Simulation summary

Formula	Case	Theory	Remark	Result
gaseous Al(CF3)	name: (trifluoromethyl)aluminium	PBE0-D3(BJ)//ωB97X-D3(BJ)	-	vertical ionisation energy (VIE) 8.86 eV; IP_ad 8.48 eV
gaseous SiH2Ph	name: dihydrido(phenyl)silicon	PBE0-D3(BJ)//ωB97X-D3(BJ)	not checked against measurements	vertical ionisation energy (VIE) 7.51 eV; IP_ad 6.83 eV; E(neutral) − E(anion) with both at the neutral equilibrium geometry 0.98 eV; adiabatic electron affinity (EA_a) 1.39 eV; vertical detachment energy of the anion 1.84 eV
gaseous WFCl2	name: dichlorofluorotungsten	CCSD(T)//ωB97X-D3(BJ)	not checked against measurements	vertical ionisation energy (VIE) 8.59 eV; E(neutral) − E(anion) with both at the neutral equilibrium geometry 1.43 eV
gaseous PbOCl2	name: dichlorooxolead	PBE0-D3(BJ)//ωB97X-D3(BJ)	not checked against measurements	vertical ionisation energy (VIE) 10.14 eV; IP_ad 9.78 eV; E(neutral) − E(anion) with both at the neutral equilibrium geometry 2.53 eV; adiabatic electron affinity (EA_a) 4.00 eV
gaseous RuO2(OH)2	name: dihydroxodioxoruthenium	r2SCAN-D4//ωB97X-D3(BJ)	not checked against measurements; the double hybrid and the other functionals disagree	vertical ionisation energy (VIE) 9.94 eV
gaseous Hf(OMe)4(AsH3)	name: (arsine)tetramethoxohafnium	ωB97M-V//ωB97X-D3(BJ)	not checked against measurements	vertical ionisation energy (VIE) 9.31 eV; adiabatic ionization energy (rearranged cation) 7.27 eV; adiabatic electron affinity including structural rearrangement of the anion 0.07 eV; VDE of the anion after isomerisation 2.64 eV
gaseous FeO2	name: iron dioxide	ωB97M-V//ωB97X-D3(BJ)	the double hybrid and the other functionals disagree; a ground state's spin is unsure; spin-contaminated	vertical ionisation energy (VIE) 10.72 eV
gaseous GaH(NMe2)	name: (dimethylamido)hydridogallium	PBE0-D3(BJ)//ωB97X-D3(BJ)	not checked against measurements	vertical ionisation energy (VIE) 7.75 eV; IP_ad 6.58 eV; E(neutral) − E(anion) with both at the neutral equilibrium geometry 0.75 eV; adiabatic electron affinity (EA_a) 1.26 eV; vertical detachment energy of the anion 1.58 eV
gaseous CdH2	name: cadmium dihydride	r2SCAN-D4//ωB97X-D3(BJ)	not checked against measurements	vertical ionisation energy (VIE) 10.25 eV; IP_ad 9.98 eV
gaseous Si(SiH3)	name: (silyl)silicon	CCSD(T)//ωB97X-D3(BJ)	not checked against measurements	vertical ionisation energy (VIE) 7.78 eV; E(neutral) − E(anion) with both at the neutral equilibrium geometry 1.63 eV; adiabatic electron affinity (EA_a) 1.75 eV; vertical detachment energy of the anion 1.85 eV
gaseous BCl2(OMe)	name: dichloro(methoxy)borane	PBE0-D3(BJ)//ωB97X-D3(BJ)	not checked against measurements	vertical ionisation energy (VIE) 11.15 eV; IP_ad 10.77 eV
gaseous BCl2(OSiMe3)	name: dichloro(trimethylsiloxy)borane	PBE0-D3(BJ)//ωB97X-D3(BJ)	not checked against measurements	vertical ionisation energy (VIE) 10.24 eV; IP_ad 9.57 eV
gaseous SnF4(OMe2)	name: (dimethyl ether)tetrafluorotin	ωB97M-V//ωB97X-D3(BJ)	not checked against measurements	vertical ionisation energy (VIE) 12.01 eV; adiabatic IE to a weakly bound cationic complex of fragments 10.39 eV; E(neutral) − E(anion) with both at the neutral equilibrium geometry 0.35 eV; EA_ad (anion is a loosely bound fragment complex) 1.83 eV; anion VDE (anion is a weakly bound complex of fragments) 4.25 eV
gaseous Zr(SH)2	name: bis(sulfanyl)zirconium	B2GP-PLYP-D3(BJ)//ωB97X-D3(BJ)	not checked against measurements; a ground state's spin is unsure	vertical ionisation energy (VIE) 7.04 eV; IP_ad 6.75 eV; adiabatic electron affinity (EA_a) 1.43 eV
gaseous Ru(C2Me2)(CO)3	name: (2-butyne)tricarbonylruthenium	PBE0-D3(BJ)//ωB97X-D3(BJ)	not checked against measurements	vertical ionisation energy (VIE) 8.55 eV; IP_ad 7.37 eV; E(neutral) − E(anion) with both at the neutral equilibrium geometry 0.75 eV; adiabatic electron affinity (EA_a) 1.26 eV; vertical detachment energy of the anion 1.68 eV
gaseous MoCl2Br	name: bromodichloromolybdenum	r2SCAN-D4//ωB97X-D3(BJ)	not checked against measurements	vertical ionisation energy (VIE) 8.77 eV; IP_ad 8.65 eV; E(neutral) − E(anion) with both at the neutral equilibrium geometry 1.74 eV; adiabatic electron affinity (EA_a) 2.39 eV; vertical detachment energy of the anion 2.96 eV
gaseous Te(OH)(OMe)	name: hydroxo(methoxo)tellurium	CCSD(T)//ωB97X-D3(BJ)	not checked against measurements	vertical ionisation energy (VIE) 8.42 eV; IP_ad 8.14 eV; adiabatic electron affinity (EA_a) 1.03 eV; vertical detachment energy of the anion 2.68 eV
gaseous AlCl(OH)2	name: chlorodihydroxoaluminium	ωB97M-V//ωB97X-D3(BJ)	not checked against measurements	vertical ionisation energy (VIE) 11.97 eV; IP_ad 11.09 eV; adiabatic electron affinity (EA_a) 0.33 eV; vertical detachment energy of the anion 1.65 eV
gaseous SbCl2(SMe)	name: dichloro(methanethiolato)antimony	r2SCAN-D4//ωB97X-D3(BJ)	not checked against measurements	vertical ionisation energy (VIE) 9.27 eV; IP_ad 8.83 eV; E(neutral) − E(anion) with both at the neutral equilibrium geometry 0.47 eV; adiabatic electron affinity (EA_a) 1.77 eV; vertical detachment energy of the anion 2.88 eV
gaseous PhNHMe	name: N-methylaniline	r2SCAN-D4//ωB97X-D3(BJ)	this method's mean absolute error is over its lab check's limit	vertical ionisation energy (VIE) 7.40 eV
gaseous TaCl(NMe2)	name: chloro(dimethylamido)tantalum	CCSD(T)//ωB97X-D3(BJ)	not checked against measurements; a ground state's spin is unsure	vertical ionisation energy (VIE) 6.82 eV; IP_ad 6.69 eV; E(neutral) − E(anion) with both at the neutral equilibrium geometry 0.62 eV; adiabatic electron affinity (EA_a) 0.77 eV; vertical detachment energy of the anion 1.17 eV
gaseous MoOCl(NEtMe)	name: chloro(ethylmethylamido)oxomolybdenum	ωB97M-V//ωB97X-D3(BJ)	not checked against measurements; a ground state's spin is unsure; spin-contaminated	vertical ionisation energy (VIE) 7.85 eV
gaseous AsH(iPr)	name: hydrido(isopropyl)arsenic	ωB97M-V//ωB97X-D3(BJ)	not checked against measurements	vertical ionisation energy (VIE) 8.30 eV; adiabatic ionization energy (rearranged cation) 7.72 eV; E(neutral) − E(anion) with both at the neutral equilibrium geometry 0.94 eV; adiabatic electron affinity (EA_a) 1.03 eV; vertical detachment energy of the anion 1.03 eV
gaseous MgH(vinyl)	name: hydrido(vinyl)magnesium	r2SCAN-D4//ωB97X-D3(BJ)	not checked against measurements	vertical ionisation energy (VIE) 8.81 eV; IP_ad 8.32 eV; adiabatic electron affinity (EA_a) 0.34 eV; vertical detachment energy of the anion 0.80 eV